At the DFT (r2SCAN) level, breyite (CaSiO3) (P-1, no. 2) (remark: without LO-TO splitting) shows a highest zone-center phonon of 1055 cm⁻¹. At the DFT (r2SCAN) level, monoclinic Cu2Ga2SeS3 (C2, no. 5) (remark: without LO-TO splitting) shows a highest zone-center phonon of 350 cm⁻¹.